Simulation summary

We ran DFT-r2SCAN on the KGdS2(10-17) surface (R-3m) and found that its surface energy is 0.50 J/m2. We ran DFT-r2SCAN on the (010) surface of wolframite InTaO4 (P2/c) and found that its surface energy is 0.97 J/m2. When the CrPd(111) surface (Cmcm) is calculated with DFT-r2SCAN, the surface energy is 1.63 J/m2. When the NaGeNbO5(11-1) surface (Cc) is calculated with r2SCAN+rVV10, the surface energy is 1.25 J/m2. When the NaVCl6(110) surface (C2/c) is calculated with r2SCAN+rVV10 (remark: may be polar), the surface energy is 0.19 J/m2. We ran DFT-r2SCAN on the Pt5Ga3(221) surface (Cmmm) and found that its surface energy is 1.23 J/m2. When the TaW2B(023) surface (Cmcm) is calculated with DFT-r2SCAN, the surface energy is 3.55 J/m2. We ran DFT-r2SCAN on the (0001) surface of Rb2W3O9(TeO3) (P31c) and found that its surface energy is 0.36 J/m2. When the (1-21) surface of β-RuP4 (P-1) is calculated with DFT-r2SCAN, the surface energy is 1.32 J/m2. When the La2BiO2(311) surface (Cmcm) is calculated with DFT-r2SCAN, the surface energy is 0.77 J/m2. We ran DFT (LDA) on the LuPtSn(100) surface (F-43m) and found that its surface energy is 1.52 J/m2. We ran DFT-r2SCAN on the Li2Pd5In2(100) surface (P4/mmm) and found that its surface energy is 1.21 J/m2. We ran DFT-r2SCAN on the (201) surface of Ba4Bi2Cd2O10(O2) (Cm) (remark: may be polar) and found that its surface energy is 0.84 J/m2. We ran r2SCAN+rVV10 on the PtTe5(103) surface (P2_1/m) (remark: perhaps lowered by a distortion) and found that its surface energy is 0.26 J/m2. When the (100) surface of dimolybdenum nitride (Mo2N) (I4_1/amd) is calculated with DFT-r2SCAN, the surface energy is 2.02 J/m2. We ran DFT-r2SCAN on the ErGa3(211) surface (Pm-3m) and found that its surface energy is 0.81 J/m2.